Calculated properties

Formula, Symmetry, Case, Functional, Remark, Result, measured
MgNb2O6, No. 136, "-1.5% (001) biaxial strain, out-of-plane dimension fixed", MACE-MPA-0 (machine-learned potential), -, "energy relative to the unstrained cell 5.985 meV/atom; mean in-plane stress, positive in tension -5.554 GPa", -
In2Hf2O5Se2, No. 139, at 4 GPa, r²SCAN, -, volume 16.6 Å³ per atom, -
γ′-Fe4N, No. 221, -, PBEsol, -, density 7.537 g/cm³, density 7212 kg/m³ (E2_1 cubic)
PtPdSn2, No. 164, -, PBEsol+SOC, -, density of states within about 0.2 eV of the Fermi level 0.442 states/eV per atom; mean Fermi velocity 8.290 10⁵ m/s, -
SnGe3Te4, No. 166, +0.8% biaxial strain parallel to (10-10), PBE, -, volume 29.3 Å³ per atom, -
YNbO4, No. 14, -, r²SCAN, doubtful, electron effective mass 0.70 electron masses, -
Si2N2O, No. 36, -, B3LYP, -, calculated band gap 6.80 eV, -
Ba2SrHf3O9, P4/mmm, -, r²SCAN, -, formation energy -3.74 eV per atom, -
VAsCl, -, "isolated sheet, at the lattice parameters of VAsBr", LDA, -, calculated band gap 0.00 eV, -
AgCuIn2, No. 25, -, r²SCAN, -, volume 19.3 Å³ per atom, -
ScSi2TaO8, No. 119, -, optB86b-vdW, -, hole mass (harmonic mean over directions) 2.574 m_e, -
CoFe, No. 166, -, PBEsol, doubtful, magnetic moment 2.06 μB per atom, "CoFe (ordered CsCl type, Pm-3m): saturation moment per atom 2.5 μB (298 K, atomically ordered, approximate value)"
WGeSi, No. 107, -3% biaxial strain parallel to (001), PBEsol, -, lattice constant a 3.159 Å; lattice constant c 8.139 Å; density 11.63 g/cm³; mean distance to the nearest neighbour 2.595 Å; shortest distance from Ge to its first shell of neighbours 2.630 Å; longest distance from Ge to its first shell of neighbours 2.682 Å, -
BiSbSTe2, No. 160, +1.2% biaxial strain parallel to (0001), LDA, -, electron effective mass 0.36 electron masses, -
MgIr2O4, Fd-3m, -, PBEsol, -, lattice constant a 8.659 Å; density 9.673 g/cm³; mean distance to the nearest neighbour 2.051 Å; shortest distance from O to its first shell of neighbours 2.042 Å; longest distance from O to its first shell of neighbours 2.072 Å, -
Bi2O3, No. 164, -, MS2, doubtful: it includes the strain energy of another functional's geometry, energy relative to the P21/c structure 88.58 meV/atom, -